Computed values

HSE06 run on orthorhombic Nb11Os (Immm) finished: electronic DOS in a window of about ±0.4 eV centered on the Fermi energy = 0.894 states/eV per atom
r2SCAN run on cubic NbIrPb (F-43m) finished: effective mass of electrons = 0.26 m0
MEAM (force field) run on tetragonal iron palladium (FePd) (I41/amd), (001) plane strained biaxially by +1% finished: strain energy Es = 1.117 meV/atom, mean in-plane normal stress in the tension-positive convention = 1.292 GPa
PBEsol run on Cu2Al2SeSTe2 (C2), +3% uniaxial strain along [010], other dimensions held finished: strain energy Es = 5.479 meV/atom, uniaxial stress (tension positive) = 2.499 GPa
r²SCANh run on KRb3Ag4Se4 (I4mm), +1.8% shear strain between [001] and [110] finished: calculated band gap Eg = 1.49 eV
HSE03 run on orthorhombic V2Al3Zn3 (C222) (remark: doubtful) finished: bulk elastic modulus = 105 GPa
BLYP run on trigonal Ge11C5 (P3m1) (remark: doubtful: it includes the strain energy of another functional's geometry) finished: formation enthalpy = 1.04 eV atom⁻¹
MS1 run on trigonal SrAg2Se2 (P-3m1) finished: volume = 24.9 A^3/atom
OFR2 run on monoclinic ordered Ga0.2Al0.8Sb (Cm) finished: calculated band gap Eg = 1.13 eV [experiment: Ga0.2Al0.8Sb (alloy, F-43m): band gap = 1.49 eV (300 K, cast ingot, p-type 8.6e17 to 2.8e18 cm-3, optical)]
PBEsol run on RbKPtC2 (P3m1) (remark: doubtful) finished: static k value = 12.9
HSE06 run on orthorhombic InB6P7 (Imm2) finished: formation enthalpy = -0.27 eV atom⁻¹
LDA run on triclinic Cd3As2O8 (P-1) (remark: doubtful: it includes the strain energy of another functional's geometry) finished: formation enthalpy = -1.31 eV atom⁻¹ [experiment: Cd3As2O8 (phase not stated): formation enthalpy = -1934.3 kJ/mol, or -1.5421 eV/atom (298.15 K)]